Simulation summary

- rhombohedral ordered ScAl0.25Ga0.75O3 (R3): PBEsol ScAlO3–ScGaO3 mixing energy (R32 endmembers as reference) 0.014 meV per atom